## a-InGaZnO4 at a low density of 4.75 g/cm³, In atom (bonded to 4 O; to 5 O without the defect; 2.86 Å from the defect) at an O vacancy (charge +2; the missing O was bonded to 2 In and 1 Zn; nearest metals Zn at 2.4 Å, Zn at 2.8 Å, In at 2.9 Å, Ga at 3.9 Å and Zn at 4.0 Å)
LAK on r2SCAN geometries results
remark: such values missed their lab check, which had only other elements; a learned potential made the glass; includes a lasting rearrangement of the glass; the sign means little, as η is near 1
nuclear quadrupole interaction constant C_Q(¹¹⁵In): 245 MHz

## α-cristobalite SiO2(101) with 4.9 single silanols per nm², C atom (in C3H7ClSi; bonded to 3 H and C) of the adsorbed product of the step O-Si(nPr)Cl2* + H → O-Si(nPr)Cl* + HCl (earlier: Si(nPr)Cl3 binds at O-H and loses Cl as HCl), coverage 0.61 per nm²
r2SCAN+rVV10 results
remark: the product may have lower forms
interatomic distance between bonded C and H atoms: 1.09 Å
bonded C–C distance: 1.52 Å
vertical distance above the highest heavy atom of the adsorbate-free surface: 1.9 Å